First-principles data

We ran r2SCAN+rVV10 on a C atom (bonded to 3 H and Ga; one of 3 alike) of intact adsorbed GaMe3 on SiO2(0001) (α-quartz, 9.7 geminal silanols/nm²) (surface coverage 0.70 nm⁻²) and found that its bond length C-H is 1.09 Å, its bond length C-Ga is 1.98 Å and its height above the adsorbate-free surface's top heavy atom is 2.0 Å.